First-principles data

Task: estimate the r2SCAN result for Ta substituting for Mo (site 3 of 4) in Mo4S5Se3 [P3m1] (1 in 12) (remark: doubtful: it includes the strain energy of another functional's geometry).
Answer: substitution energy -0.7 eV

Task: estimate the PBE result for a neutral Au vacancy in AuInSe2 [R3m] (28-atom cell) (remark: doubtful: the average over energy may be far from the value at the Fermi level itself, and can even change the other way).
Answer: density of states within about 0.4 eV of the Fermi level 0.242 states/eV per atom

Task: estimate the HSE03 result for pyrite-type SnO2 [Pa-3, #205].
Answer: calculated smallest direct gap 2.350 eV
Experiment gives SnO2 (rutile, P42/mnm) a band gap of 3.5 eV.

Q: What does LDA give for a neutral interstitial O atom (O(i)) in Si-II (pure-element reservoirs, 32-atom supercell) (remark: doubtful: it includes the strain energy of another functional's geometry)?
A: The formation energy is -2.5 eV.

Q: What does PBE give for a neutral Mo antisite on the Al site (Mo(Al)) in A15 Mo3Al (supercell size: 32 atoms)?
A: The density of states within about 0.4 eV of the Fermi level is 0.544 states/eV per atom.

Task: estimate the PBE result for a 2D slab of ordered W0.5Mo0.5O3 [Pm, #6] (1 layer thick) (remark: doubtful).
Answer: ionization potential 8.1 eV

Q: What does r²SCAN+D3(BJ) give for a 2D slab of Sn2GeSe6 [C2/m, #12] (1 layer thick)?
A: The cleavage energy is 0.3 J/m².

Q: What does PBE give for the (010) surface of Zr3CN2 [Immm, #71] (6.9-Å-thick slab)?
A: The surface energy is 1.4 J/m².

Task: estimate the PBE result for PdPb2 [I4/mcm].
Answer: density of states within about 0.2 eV of the Fermi level 0.517 states/eV per atom

Q: What does WC give for Sn3PtSe4S4 [C2/m] (remark: doubtful: it includes the strain energy of another functional's geometry)?
A: The formation energy is -0.4 eV per atom.

Task: estimate the SevenNet-0 (machine-learned potential) result for the (0001) surface of Fe2S3 [R-3c, #167] (7.0-Å-thick slab).
Answer: surface energy 0.3 J/m²

Task: estimate the PBEsol result for a neutral interstitial H atom (H(i)) in vacancy-ordered double perovskite Cs2SnCl6 (supercell size: 36 atoms).
Answer: largest shift of a host atom 0.590 Å